Calculations on Sb_i diffusion in hexagonal niobium(III) nitride (space group P-6m2) with r²SCAN yield a Bader charge of Sb in the lowest-energy configuration of -0.64 e, a magnetic moment of the antimony atom in the minimum-energy configuration of 0 Bohr magnetons, a ground-state relaxation volume of 33.2 Å3, a shortest Sb–Nb interatomic distance in the most stable configuration of 2.46 angstrom and a shortest Sb–N interatomic distance in the most stable configuration of 2.95 angstrom.
With r²SCAN, we obtain for Sb migration by the vacancy mechanism in TiSi (space group Pnma) (on Si's site, paired with a vacancy of Si, axes b < c < a) a Bader charge on Sb at the saddle point of -1.17 e, a m_Sb at the TS of 0.01 Bohr magnetons, a V_rel (saddle point) of 17.2 Å3, a d_min(Sb-Si) at the TS of 2.53 angstrom and a d_min(Sb-Ti) at the TS of 2.71 angstrom.
With r²SCAN, we obtain for Sb_Ti in cubic RuTi (space group Pm-3m) a Bader charge on Sb of 0.13 e, an atomic magnetic moment of antimony of 0 Bohr magnetons, a defect relaxation volume of 3.6 Å3, a minimum Sb-Ru distance of 2.69 angstrom and a minimum Sb-Ti distance of 3.08 angstrom.
Calculations on Sb_Si in cubic nickel disilicide (space group Fm-3m) with r²SCAN yield a Bader charge on Sb of 0.29 e, an atomic magnetic moment of antimony of 0 Bohr magnetons, a defect relaxation volume of 14.3 Å3, a minimum Sb-Ni distance of 2.46 angstrom and a minimum Sb-Si distance of 2.79 angstrom.
Calculations on Sb_i in amorphous La2O3 (charge +1, mean over cells' lowest sites) with r²SCAN (remark: a learned potential made the glass) yield a Bader charge on the Sb atom of 0.60 e and a spin moment of the whole cell (N↑ − N↓) of 0.0 Bohr magnetons.
Calculations on Sb_Pt in cubic platinum dialuminide (space group Fm-3m) with r²SCAN yield a Bader charge on Sb of -2.29 e, an atomic magnetic moment of antimony of 0 Bohr magnetons, a defect relaxation volume of 13.9 Å3 and a minimum Sb-Al distance of 2.79 angstrom.
Calculations on an extra Sb atom in organosilicate glass (SiCOH) with one methyl group to three Si (charge +2, mean over cells' lowest sites) with r²SCAN (remark: the glass is a bond-switching model) yield a Bader charge on the Sb atom of 1.34 e and a spin moment of the whole cell (N↑ − N↓) of 1 Bohr magnetons.
Calculations on a Sb atom (in C8H24GeO2SbSi2; bonded to Ge and 2 Si) of the adsorbed product of the step O-Ge(OMe)3* + Sb(SiMe3)3 → O-Ge(OMe)2(Sb(SiMe3)2)* + SiMe3(OMe) (earlier: Ge(OMe)4 binds at O-H and loses OMe as MeOH) on SiO2(101) (α-cristobalite, single SiOH: 4.9 nm⁻²) (coverage 0.61 per nm²) with r²SCAN on r²SCAN+rVV10 geometries (remark: the product may have lower forms) yield a net Bader charge of the antimony atom in the ground state of -0.28 e.
Calculations on Sb_i in amorphous Ta50N32O18 (relaxed from the largest voids, mean over sites) with r²SCAN (remark: a learned potential made the glass) yield a q_Bader(Sb) at the energy minimum of -0.64 e, a volume enclosed by the zero-flux surfaces around Sb at its equilibrium site of 27.9 Å3, a m_Sb at the local minimum of 0 Bohr magnetons and a nearest-neighbor distance of Sb in the relaxed structure of 2.69 angstrom.
With r²SCAN, we obtain for Sb_i diffusion in tetragonal Ta4N3 (space group I4/mmm) (vacancy-ordered rock-salt structure) a Bader charge on Sb at the saddle point of -0.48 e, a m_Sb at the TS of 0 Bohr magnetons, a V_rel (saddle point) of 27.6 Å3, a d_min(Sb-Ta) at the TS of 2.44 angstrom and a d_min(Sb-N) at the TS of 2.51 angstrom.